With r²SCAN shifted to the HSE06 gap, we obtain for tetragonal CuBa2TeO6 in No. 139 a direct optical absorption onset E$_{onset}$ at 1 μm⁻¹ of 3.14 eV, a theoretical onset energy in excess of the band gap E$_g$ of 0.18 eV, a direct optical absorption onset E$_{onset}$ at 10 μm⁻¹ of 3.23 eV, a direct absorption coefficient at 589 nm of 0.00 per μm and a η$_{max}$ of an ideal 0.5 μm thick solar cell (direct transitions only) of 3.0 %.
Calculations on C$_8$H$_6$MoO$_3$ in P2$_1$/c with r²SCAN+rVV10 shifted to the HSE06 gap yield a direct optical absorption onset E$_{onset}$ at 1 μm⁻¹ of 4.48 eV, a theoretical onset energy in excess of the band gap E$_g$ of 0.01 eV, a direct optical absorption onset E$_{onset}$ at 10 μm⁻¹ of 4.51 eV, a direct absorption coefficient at 589 nm of 0.00 per μm and a η$_{max}$ of an ideal 0.5 μm thick solar cell (direct transitions only) of 0.0 %.
Calculations on CsNpTaO$_6$ in Imma with r²SCAN shifted to the HSE06 gap yield a direct optical absorption onset E$_{onset}$ at 1 μm⁻¹ of 3.93 eV, a theoretical onset energy in excess of the band gap E$_g$ of 0.50 eV, a direct optical absorption onset E$_{onset}$ at 10 μm⁻¹ of 4.18 eV, a direct absorption coefficient at 589 nm of 0.00 per μm and a η$_{max}$ of an ideal 0.5 μm thick solar cell (direct transitions only) of 0.1 %.
Calculations on CsKCaI$_4$ in I4mm with r²SCAN shifted to the HSE06 gap+SOC yield a direct optical absorption onset E$_{onset}$ at 1 μm⁻¹ of 4.84 eV, a theoretical onset energy in excess of the band gap E$_g$ of 0.35 eV, a direct optical absorption onset E$_{onset}$ at 10 μm⁻¹ of 5.18 eV, a direct absorption coefficient at 589 nm of 0.00 per μm and a η$_{max}$ of an ideal 0.5 μm thick solar cell (direct transitions only) of 0.0 %.
Calculations on CsRb$_2$H$_3$ in P$\bar{3}$m1 with r²SCAN+rVV10 shifted to the HSE06 gap yield a direct optical absorption onset E$_{onset}$ at 1 μm⁻¹ of 3.57 eV, a theoretical onset energy in excess of the band gap E$_g$ of 0.03 eV, a direct optical absorption onset E$_{onset}$ at 10 μm⁻¹ of 3.94 eV, a direct absorption coefficient at 589 nm of 0.00 per μm and a η$_{max}$ of an ideal 0.5 μm thick solar cell (direct transitions only) of 1.0 %.
With r²SCAN shifted to the HSE06 gap, we obtain for trigonal TiNpSrO6 in No. 163 a direct optical absorption onset E$_{onset}$ at 1 μm⁻¹ of 3.96 eV, a theoretical onset energy in excess of the band gap E$_g$ of 0.34 eV, a direct optical absorption onset E$_{onset}$ at 10 μm⁻¹ of 4.89 eV, a direct absorption coefficient at 589 nm of 0.00 per μm and a η$_{max}$ of an ideal 0.5 μm thick solar cell (direct transitions only) of 0.1 %.
Calculations on Y6UO12 in R-3 with r²SCAN shifted to the HSE06 gap yield a direct optical absorption onset E$_{onset}$ at 1 μm⁻¹ of 4.56 eV, a theoretical onset energy in excess of the band gap E$_g$ of 0.80 eV, a direct optical absorption onset E$_{onset}$ at 10 μm⁻¹ of 5.04 eV, a direct absorption coefficient at 589 nm of 0.00 per μm and a η$_{max}$ of an ideal 0.5 μm thick solar cell (direct transitions only) of 0.1 %.
With r²SCAN+U shifted to the HSE06 gap, we obtain for Na$_2$CaMoF$_8$ in Pmmm a direct optical absorption onset E$_{onset}$ at 1 μm⁻¹ of 4.65 eV, a theoretical onset energy in excess of the band gap E$_g$ of 1.36 eV, a direct optical absorption onset E$_{onset}$ at 10 μm⁻¹ of 6.01 eV, a direct absorption coefficient at 589 nm of 0.00 per μm and a η$_{max}$ of an ideal 0.5 μm thick solar cell (direct transitions only) of 0.0 %.
With r²SCAN shifted to the HSE06 gap, we obtain for ZrO$_2$ in C2/m a direct optical absorption onset E$_{onset}$ at 1 μm⁻¹ of 6.29 eV, a theoretical onset energy in excess of the band gap E$_g$ of 0.26 eV, a direct optical absorption onset E$_{onset}$ at 10 μm⁻¹ of 6.38 eV, a direct absorption coefficient at 589 nm of 0.00 per μm and a η$_{max}$ of an ideal 0.5 μm thick solar cell (direct transitions only) of 0.0 %.
With r²SCAN shifted to the HSE06 gap, we obtain for Rb$_2$CaHf$_3$O$_8$ in R3m a direct optical absorption onset E$_{onset}$ at 1 μm⁻¹ of 5.54 eV, a theoretical onset energy in excess of the band gap E$_g$ of 0.09 eV, a direct optical absorption onset E$_{onset}$ at 10 μm⁻¹ of 6.24 eV, a direct absorption coefficient at 589 nm of 0.00 per μm and a η$_{max}$ of an ideal 0.5 μm thick solar cell (direct transitions only) of 0.0 %.
Calculations on PrMoO$_4$Br in P$\bar{1}$ with r²SCAN shifted to the HSE06 gap (remark: 4f levels left out) yield a direct optical absorption onset E$_{onset}$ at 1 μm⁻¹ of 4.03 eV, a theoretical onset energy in excess of the band gap E$_g$ of 0.88 eV, a direct optical absorption onset E$_{onset}$ at 10 μm⁻¹ of 4.63 eV, a direct absorption coefficient at 589 nm of 0.00 per μm and a η$_{max}$ of an ideal 0.5 μm thick solar cell (direct transitions only) of 0.4 %.
With r²SCAN+rVV10 shifted to the HSE06 gap, we obtain for C$_{16}$H$_{32}$Cl$_2$Ga$_2$N$_2$O$_2$ in P$\bar{1}$ a direct optical absorption onset E$_{onset}$ at 1 μm⁻¹ of 4.00 eV, a theoretical onset energy in excess of the band gap E$_g$ of 0.11 eV, a direct optical absorption onset E$_{onset}$ at 10 μm⁻¹ of 4.00 eV, a direct absorption coefficient at 589 nm of 0.00 per μm and a η$_{max}$ of an ideal 0.5 μm thick solar cell (direct transitions only) of 0.0 %.